DFT results

Compound, Case, Method, Remark, Result
clean Rh(111), "F atom (in F5W; bonded to W; F-W 1.85 Å; one of 2 alike) of the adsorbed product of the step WF6 → WF5* + F*, surface coverage 1.01 nm⁻²", RPBE ΔSCF on r²SCAN+rVV10 geometries, "its lab check passed, but had no case like this; the product may have lower forms", "F 1s BE (vs. E_F, one-point calibration to experiment) 684.41 eV"
clean (111)-oriented Cu2O surface, "F atom (in C2F3O2; bonded to C; one of 3 alike) of reacted CF3COOH (split into C2F3O2 (on Cu) and H (on O)), surface coverage 0.81 nm⁻²", PBEsol ΔSCF on r²SCAN+rVV10 geometries, "its lab check passed, but had no case like this; another termination may be more stable; the surface is metastable, as it has a lower form; includes a rearrangement of the slab; other products may be lower; less sure, as electrons probably drifted into a level that the hole pulls down", BE(F 1s) relative to E_vac of the surface prior to adsorption (single-line experimental calibration) 692.81 eV
fluorinated (-111) face of monoclinic-phase HfO2 carrying 18.3 fluorine atoms per square nanometer, "surface F atom (bonded to 2 Hf; 3.1 Å below the adsorbate-free surface's top heavy atom) beside intact adsorbed AlCl3, surface coverage 0.76 nm⁻²", HSE06 ΔSCF on r²SCAN+rVV10 geometries, "its lab check passed, but had no case like this; the surface is metastable, as it has a lower form; a bond of the surface opens", BE(F 1s) relative to E_vac of the surface prior to adsorption (single-line experimental calibration) 693.36 eV
bare anatase TiO2(101), "F atom (bonded to Si; one of 2 alike) of intact adsorbed SiF4, coverage 0.86 per nm²", r²SCAN ΔSCF on r²SCAN+rVV10 geometries, "its lab check passed, but had no case like this; at best metastable, as a reacted form is lower", BE(F 1s) relative to E_vac of the surface prior to adsorption (single-line experimental calibration) 691.54 eV
"fluorinated wurtzite ZnO(10-10) slab, 11.9 F per nm²", "F atom (bonded to Zn of the surface) of reacted ClF3 (split into ClF2 (on O and Zn) and F (on Zn)), surface coverage 0.75 nm⁻²", r²SCAN ΔSCF on r²SCAN+rVV10 geometries, "its lab check passed, but had no case like this; the surface is metastable, as it has a lower form; other products may be lower", BE(F 1s) relative to E_vac of the surface prior to adsorption (single-line experimental calibration) 690.14 eV
hydroxylated m-ZrO2(-111) at a bridging OH coverage of 4.5 nm⁻², "F atom (bonded to Cl) of intact adsorbed ClF3, surface coverage 0.75 nm⁻²", PBEsol ΔSCF on r²SCAN+rVV10 geometries, "its lab check passed, but had no case like this; at best metastable, as a reacted form is lower; less sure, as electrons probably drifted into a level that the hole pulls down", BE(F 1s) relative to E_vac of the surface prior to adsorption (single-line experimental calibration) 688.73 eV
clean Ir(111), "F atom (in F5W; bonded to W; F-W 1.83 Å; one of 2 alike) of the adsorbed product of the step WF6 → WF5* + F*, surface coverage 0.98 nm⁻²", RPBE ΔSCF on r²SCAN+rVV10 geometries, "its lab check passed, but had no case like this; the product may have lower forms", "F 1s BE (vs. E_F, one-point calibration to experiment) 684.45 eV"
AlN(0001) with 3/4 ML of F (1 ML = one per top-layer Al atom), "surface F atom (bonded to Al, and to W of the adsorbate; level with the adsorbate-free surface's top heavy atom) beside intact adsorbed WF6, surface coverage 1.00 nm⁻²", HSE06 ΔSCF on r²SCAN+rVV10 geometries, "its lab check passed, but had no case like this; the slab has an unscreened polarization field; the slab's own field lowers the top's lines by roughly 0.55 eV against the substrate's; a bond of the surface opens", BE(F 1s) relative to E_vac of the surface prior to adsorption (single-line experimental calibration) 693.46 eV
clean Cu(111), "F atom (bonded to Si; one of 2 alike) of intact adsorbed SiF2, surface coverage 1.14 nm⁻²", r²SCAN ΔSCF on r²SCAN+rVV10 geometries, "its lab check passed, but had no case like this", "F 1s BE (vs. E_F, one-point calibration to experiment) 685.52 eV"
H-terminated Si(111) (one H per top-layer Si atom), "F atom (bonded to Ta; F-Ta 1.88 Å; one of 4 alike) of intact adsorbed TaF5, surface coverage 0.87 nm⁻²", HSE06 ΔSCF on r²SCAN+rVV10 geometries, "its lab check passed, but had no case like this", BE(F 1s) relative to E_vac of the surface prior to adsorption (single-line experimental calibration) 690.51 eV
Si(001)–HfO2 interface, added F atom (bonded to 1 Si at 1.61 Å; 0.9 Å into the amorphous HfO2 from the interface) at a Si dangling bond (backed by three Si) with added F (charge 0; 0.1 Å into the amorphous HfO2 from the interface) in a stack, PBEsol ΔSCF on HSE06 geometries, atoms' shifts narrowly missed their lab check; one small model of the interface, "F 1s BE (vs. Si VBM, calibrated to one measured peak) 685.37 eV"
HfO2 on InGaZn4O7 (both amorphous), added F atom (bonded to 1 Hf at 2.11 Å and 1 Zn at 2.17 Å with an angle of 129°; 0.5 Å into the amorphous InGaZn4O7 from the interface) at an O vacancy with added 2 F (charge 0; 1.3 Å into the amorphous InGaZn4O7 from the interface) in a stack, PBEsol ΔSCF on HSE06 geometries, atoms' shifts narrowly missed their lab check; one small model of the interface, F 1s BE vs. amorphous InGaZn4O7 VBM (calibrated to one measured line) 683.47 eV
amorphous HfO2 between Ti3AlC(001) electrodes, added F atom (bonded to 1 Al at 1.95 Å and 2 Hf at 2.28 to 2.30 Å; 1.8 Å into the amorphous HfO2 from the electrode's outer plane) at F on O's site (1.8 Å into the amorphous HfO2 from the electrode's outer plane) in a stack, LAK ΔSCF on r²SCAN geometries, atoms' shifts narrowly missed their lab check; one small model of the interface; the stack's own moments are left out; the oxide's binding energies are probably too high, Fermi-level-referenced F 1s binding energy (calibrated with one measured line) 686.77 eV
"hydroxylated bixbyite Y2O3(111), with 3.1 bridging OH per nm²", "F atom (in C2F3O2; bonded to C; one of 2 alike) of the adsorbed product of the step OH* + CF3COOH → O2CCF3* + H2O, coverage 0.52 per nm²", r²SCAN ΔSCF on r²SCAN+rVV10 geometries, "its lab check passed, but had no case like this; the product may have lower forms", BE(F 1s) relative to E_vac of the surface prior to adsorption (single-line experimental calibration) 693.23 eV
bare β-Si3N4(0001), "F atom (bonded to C; F-C 1.33 Å; one of 6 alike) of intact adsorbed octafluorocyclobutane, coverage 0.67 per nm²", r²SCAN ΔSCF on r²SCAN+rVV10 geometries, "its lab check passed, but had no case like this; the surface is metastable, as it has a lower form; at best metastable, as a reacted form is lower; less sure, as electrons probably drifted into a level that the hole pulls down", BE(F 1s) relative to E_vac of the surface prior to adsorption (single-line experimental calibration) 694.58 eV
"Si0.5Ge0.5(100)-p(2×2) (clean, asymmetric-dimer model)", "F atom (in F5W; bonded to W; F-W 1.85 Å; one of 3 alike) of reacted WF6 (split into F5W (on Ge and Si) and F (on Si)), surface coverage 0.82 nm⁻²", r²SCAN ΔSCF on r²SCAN+rVV10 geometries, "its lab check passed, but had no case like this; one random arrangement of the alloy; other products may be lower; less sure, as electrons probably drifted into a level that the hole pulls down", BE(F 1s) relative to E_vac of the surface prior to adsorption (single-line experimental calibration) 690.02 eV